Computed values

Compound & Space group & Case & Functional & Remark & Result \\
\hline
Ga3PAs2(10-10) surface & No. 186 & slab thickness = 10.2 Å & r2SCAN meta-GGA & - & E_vac − E_CBM 3.89 eV \\
Zr2Ga(100) surface & No. 140 & slab thickness = 9.9 Å & DFT (PBEsol) & - & vacuum work function 3.19 eV \\
InSe & No. 160 & freestanding sheet, number of layers: 3 & PBE+D3 & - & ionization energy 5.46 eV \\
pyrite-type PtBi2(001) surface & No. 205 & slab thickness = 3.4 Å & DFT (PBE) & - & vacuum work function 4.82 eV \\
ordered AlP0.25As0.75 & No. 38 & neutral V_Al (next to 2 As and 2 P), periodic cell with 32 atoms & HSE06 hybrid DFT & doubtful: the moment doesn't fit the electron count, so bands are partly filled on this k-mesh & computed largest gap near E_F 1.278 eV; computed energy of the lowest unoccupied state relative to the highest occupied state 0.000 eV; total magnetization of the cell 1.5 μ_B; highest spin magnetic moment among all atomic sites 0.209 μ_B \\
InGaAl2N4 & Cm & Mg substituting for Al (site 1 of 2), 12.5% Mg & DFT (PBE) & - & cell parameter a 12.06 Å; lattice constant b 3.262 Å; cell parameter along the c axis 5.667 Å; mean distance between the dopant and its 4 nearest neighbours 2.071 Å; relative change in volume per atom 1.346 % \\
monoclinic ZnWO4 & - & - & HSE06@PBE & - & computed band gap 4.77 eV \\
YBiGa2O6 & No. 146 & - & DFT (PBE) & - & mean atomic volume 12.1 Å^3/atom \\
AgCuS(100) surface & No. 63 & slab thickness = 5.9 Å & DFT (PBEsol) & - & surface energy γ 0.39 J/m^2 \\
VS2 & No. 164 & - & DFT-LDA & - & DOS within ~0.2 eV of E_F 0.654 states/eV per atom; Fermi-surface average of v_F 3.591 10⁵ m/s \\
Fe2Co3Al & P4/mmm & (110) surface, 8.1 Å film & DFT (PBE) & - & net magnetic moment μ 1.59 μB/atom \\
NaZnAs & No. 129 & - & DFT (PBEsol) & - & computed largest gap near E_F 0.424 eV; computed energy of the lowest unoccupied state relative to the highest occupied state 0.424 eV \\